DFT results

When clean TiN(100) with adsorbed SiBr4 (non-dissociative adsorption, θ = 0.86 nm⁻²) is calculated with r²SCAN+rVV10 (remark: partly dissociated, with a bond stretched by over 18%; at best metastable, as a reacted form is lower in r2SCAN+rVV10), the net Bader charge on the adsorbate is -0.98 e and the work function change on adsorption is 1.88 eV.
When V_Al on Al-terminated I4/mmm Al4Ca(101) (most stable bulk-truncated termination) is calculated with PBEsol + transition-state theory with r²SCAN vibrations (remark: the same calculation in r2SCAN missed its lab check on pure metals' adatoms; this ideal face wouldn't be stable in equilibrium), the log10 of the defect's own diffusion coefficient in cm²/s at 300 °C (across [010]) is -5.3, the log10 of the surface mass-transport diffusivity δD in cm³/s at 100 °C (across [010], stoichiometric crystal) is -16.8, the log10 of the surface mass-transport diffusivity δD in cm³/s at 300 °C (across [010], stoichiometric crystal) is -13.3 and the log10 of the surface mass-transport diffusivity δD in cm³/s at 400 °C (across [010], stoichiometric crystal) is -12.4.
When monoclinic (P21/c) Hf0.5Zr0.5O2 with Al on 6.25% and Si on 3.12% of cation sites and compensating vacancies on 1.56% of O sites (zero stress, one Zr15Hf14Al2SiO63 special quasirandom structure (SQS)) is calculated with DFT (LDA) (remark: not checked against measurements; the polar phase is strongly distorted), the energy relative to the polar Pca21 phase is -23.3 meV per formula unit.
We ran scalar-relativistic r²SCAN on the sodium–strontium neutral-atom pair in isolation (lowest-energy state found, classical scattering from the repulsive branch, Na incident on Sr at rest, as a function of laboratory energy) (remark: not checked against measurements) and found that its nuclear stopping cross section (at 126 eV) is 145 eV Å², its nuclear stopping cross section (at 379 eV) is 237 eV Å², its nuclear stopping cross section (at 1262 eV) is 389 eV Å² and its nuclear stopping cross section (at 3787 eV) is 527 eV Å².